Calculations on InIrLa₃ (Cmmm) with r2SCAN yield an interband ε2 (0.5 eV) of 66, an interband ε2 (0.75 eV) of 49, an interband ε2 (1 eV) of 36, an interband ε2 (1.25 eV) of 26, an interband ε2 (1.5 eV) of 24 and an interband ε2 (2 eV) of 18.
Calculations on Fe₂PtV (P4/mmm) with r2SCAN yield an interband ε2 (3 eV) of 21 and an interband ε2 (5 eV) of 6.9.
Calculations on IrPdRe₆ (P-6m2) with r2SCAN yield an interband ε2 (0.5 eV) of 52, an interband ε2 (0.75 eV) of 55, an interband ε2 (1 eV) of 45, an interband ε2 (1.25 eV) of 34, an interband ε2 (1.5 eV) of 33 and an interband ε2 (2 eV) of 28.
With r2SCAN, we obtain for In₃IrMg₃Pd₂ (P-62m) an interband ε2 (3 eV) of 10 and an interband ε2 (5 eV) of 6.0.
With r2SCAN, we obtain for AgPdSe₄ (P2/c) an interband ε2 (0.5 eV) of 24, an interband ε2 (0.75 eV) of 10, an interband ε2 (1 eV) of 5.5, an interband ε2 (1.25 eV) of 5.8, an interband ε2 (1.5 eV) of 11 and an interband ε2 (2 eV) of 14.
With r2SCAN, we obtain for AlBa₂GePt₆ (C2/m) an interband ε2 (3 eV) of 13 and an interband ε2 (5 eV) of 5.1.
With r2SCAN, we obtain for Ba₂InRh₂ (C2/c) an interband ε2 (0.5 eV) of 37, an interband ε2 (0.75 eV) of 29, an interband ε2 (1 eV) of 24, an interband ε2 (1.25 eV) of 23, an interband ε2 (1.5 eV) of 20 and an interband ε2 (2 eV) of 18.
Calculations on La8SbP3Te4 (R-3m) with r²SCAN+rVV10 yield an interband ε2 (0.5 eV) of 12, an interband ε2 (0.75 eV) of 10, an interband ε2 (1 eV) of 5.8, an interband ε2 (1.25 eV) of 3.0, an interband ε2 (1.5 eV) of 1.5 and an interband ε2 (2 eV) of 2.5.
With r2SCAN, we obtain for AlCuNiSc (F-43m) an interband ε2 (0.5 eV) of 60, an interband ε2 (0.75 eV) of 34, an interband ε2 (1 eV) of 40, an interband ε2 (1.25 eV) of 28, an interband ε2 (1.5 eV) of 15 and an interband ε2 (2 eV) of 11.
Calculations on BCa₂Ni₆P (R-3m) with r2SCAN yield an interband ε2 (3 eV) of 8.4 and an interband ε2 (5 eV) of 4.5.
Calculations on AlAu₃Cu₂ (Cmmm) with r2SCAN yield an interband ε2 (3 eV) of 9.9 and an interband ε2 (5 eV) of 4.8.
Calculations on PaRhS₃Tl (Cmcm) with r2SCAN yield an interband ε2 (3 eV) of 8.5 and an interband ε2 (5 eV) of 8.4.
Calculations on AsPPt (P2₁/c) with r2SCAN yield an interband ε2 (0.5 eV) of 1.3, an interband ε2 (0.75 eV) of 0.70, an interband ε2 (1 eV) of 1.6, an interband ε2 (1.25 eV) of 2.2, an interband ε2 (1.5 eV) of 5.9 and an interband ε2 (2 eV) of 20.
Calculations on MoPd5Au4 (P4/mmm) with r2SCAN yield an interband ε2 (3 eV) of 13 and an interband ε2 (5 eV) of 5.6.
With r2SCAN, we obtain for Ga₅Ni₂Sc₅ (C2/m) an interband ε2 (0.5 eV) of 53, an interband ε2 (0.75 eV) of 33, an interband ε2 (1 eV) of 29, an interband ε2 (1.25 eV) of 28, an interband ε2 (1.5 eV) of 22 and an interband ε2 (2 eV) of 19.
Calculations on Ba₃In₉Mg₂ (Immm) with r2SCAN yield an interband ε2 (0.5 eV) of 58, an interband ε2 (0.75 eV) of 33, an interband ε2 (1 eV) of 30, an interband ε2 (1.25 eV) of 28, an interband ε2 (1.5 eV) of 36 and an interband ε2 (2 eV) of 27.